Calculations on Mg replacing Si (MgSi) in β-Si₃N₄ (P6₃/m, #176) (charge 0, spin 1, about Cs symmetry, nucleus: Si with 4 N at 1.72 to 1.73 Å, 4.12 Å from the atom with the most spin, mean of 3 alike) with r²SCAN on HSE06 geometries (remark: the isotropic part lacks core polarization) yield a Si-29 contact hyperfine constant of 11.9 MHz and a ²⁹Si anisotropic HFCC A_aniso (A∥ = A_iso + 2A_aniso) of 0.14 MHz.

Calculations on the band of the bend of OH bonded to Si (mixed with the motion of the slab's own bonds; Si-O stretch of OH bonded to Si; the 3rd highest in wavenumber of 4 such; one mode per cell) at the reacting site before the step O-H* + Hf(NEtMe)4 → O-Hf(NEtMe)3* + HNEtMe on amorphous SiO₂ with a surface OH density of 4.1 nm⁻² (cell area 1.5 nm²) with r²SCAN+rVV10 (remark: not checked against measurements; one small patch, and a learned potential made the glass; less sure, as it couples to atoms that were held) yield an IR intensity per cell with the field normal to the surface of 62 km/mol.

With harmonic transition-state theory on RPBE//rev-vdW-DF2, we obtain for the reaction RhCl(CO)2* + H* → Rh(CO)2* + HCl* on Rh(211) (remark: probably too high; no saddle, and the path may rise further; a reactant or product has no intact minimum) a log10 k_fwd (s⁻¹ per site, unit coverages) at 200 °C of -3.8, a log10 k_fwd (s⁻¹ per site, unit coverages) at 300 °C of -0.5 and a log10 k_fwd (s⁻¹ per site, unit coverages) at 400 °C of 1.7.

With HSE06 on r²SCAN+rVV10 geometries, we obtain for germanium-doped tetragonal Hf₀.₅Zr₀.₅O₂ (P42/nmc) with 3.12% of cation sites taken by Ge and 3.12% of O sites empty without charge compensation (relaxed lattice parameters and positions (zero stress), one Zr₁₆Hf₁₅GeO₆₂ SQS, no configurational averaging) (remark: the same calculation in r2SCAN+rVV10 missed its lab check) an energy difference from the polar Pca2_1 phase, E − E(Pca2_1) of 28.7 meV per formula unit.